[r2SCAN] Cs3(B12H12)Br (space group R-3m): elastic constant C11 = 26.9 GPa, elastic constant C12 = 9.0 GPa, elastic constant C13 = 9.7 GPa, elastic constant C33 = 22.9 GPa, elastic constant C44 = 11.3 GPa, elastic constant C14 = -0.2 GPa